Computed values

Calculations on Zn2ScGa3O8 (R-3m) with r²SCAN+D3(BJ) yield a directional harmonic mean hole mass ⟨1/mh*⟩⁻¹ of 1.484 m₀, a G_Hill of 81.42 GPa, a Young's modulus (Voigt–Reuss–Hill average) of 213.7 GPa, a highest Gamma-point phonon wavenumber of the calculated cell of 695.1 cm^-1, a mixing energy relative to ZnGa2O4 and ZnSc2O4 in the Fd-3m structure of 25.72 meV atom⁻¹ and a νH of 0.312. With LDA, we obtain for GaB3N3As (Cm) (remark: doubtful) a directional harmonic mean hole mass ⟨1/mh*⟩⁻¹ of 0.391 m₀. Calculations on tetragonal TlInSe2 (I4/mcm) with r²SCAN yield a directional harmonic mean hole mass ⟨1/mh*⟩⁻¹ of 0.561 m₀. Calculations on ordered Sb2Se1.25S1.75 (Pm) with LDA yield a directional harmonic mean hole mass ⟨1/mh*⟩⁻¹ of 0.639 m₀. With r²SCAN+D3(BJ), we obtain for InGa2Se3 (Cm) a directional harmonic mean hole mass ⟨1/mh*⟩⁻¹ of 0.274 m₀. Calculations on Pb2WO5 (C2/m) with r²SCAN yield a directional harmonic mean hole mass ⟨1/mh*⟩⁻¹ of 1.939 m₀. With LDA, we obtain for In2SeS (R3m) (remark: doubtful: the gap is so narrow that the bands may be inverted) a directional harmonic mean hole mass ⟨1/mh*⟩⁻¹ of 0.097 m₀. Calculations on In6Se5S (Cm) with r²SCAN yield a directional harmonic mean hole mass ⟨1/mh*⟩⁻¹ of 0.240 m₀. Calculations on ordered Zn0.75Cd0.25S0.5Se0.25Te0.25 (Cm) with r²SCAN yield a directional harmonic mean hole mass ⟨1/mh*⟩⁻¹ of 0.333 m₀ and a mixing energy relative to Cd4S2SeTe and Zn4S2SeTe in the Pm structure of 17.60 meV atom⁻¹. Calculations on pyrochlore Bi2Sn2O7 with PBE yield a directional harmonic mean hole mass ⟨1/mh*⟩⁻¹ of 3.590 m₀. Calculations on Sn2SSe3 (Cm) with PBEsol+D3 (remark: doubtful) yield a directional harmonic mean hole mass ⟨1/mh*⟩⁻¹ of 0.866 m₀. With r²SCAN, we obtain for a freestanding sheet of ordered W0.5Mo0.5O3 (Pm) (2L) a directional harmonic mean hole mass ⟨1/mh*⟩⁻¹ of 1.196 m₀.